DFT results

Formula; Space group; Method; Energy separation between the two highest valence bands [eV]
monoclinic PmP₃O₉; Cc, monoclinic; r²SCAN; 0.00
triclinic C₂₂H₄₀N₂O₄; P1̄, triclinic; r2SCAN+rVV10; 0.02
NaLi3Si6; Pnma; r²SCAN; 0.55
tetragonal CsNaPdH₂; I4mm, tetragonal; r²SCAN; 0.97
cubic TiCoRuAl; F4̄3m, cubic; r²SCAN; 0.00
C4H10N8O6; P-1; r2SCAN+rVV10; 0.10
K3La3CeSe8; R-3m; r2SCAN+rVV10; 0.00
monoclinic C₁₀H₈Cl₂N₈Zn; Cc, monoclinic; r2SCAN+rVV10; 0.00
C14H24LiP; P-1; r2SCAN+rVV10; 0.00
Pb2YTaO6; C2/m; r²SCAN; 0.79
monoclinic Na₂UZrN₄; P2/m, monoclinic; r²SCAN; 0.44
C18H16BrFO2; P1; r2SCAN+rVV10; 0.08
monoclinic molybdenum tetrafluoride oxide (MoOF₄); P2₁/c, monoclinic; r2SCAN+rVV10; 0.00
monoclinic Ge₃TeSe₂; P2₁/m, monoclinic; r2SCAN+rVV10; 0.36
orthorhombic Ho₃GaO₆; Cmc2₁, orthorhombic; r²SCAN; 0.10
hexagonal ordered Rb₂.₅Na₀.₅As; P6₃/mmc, hexagonal; r2SCAN+rVV10; 0.00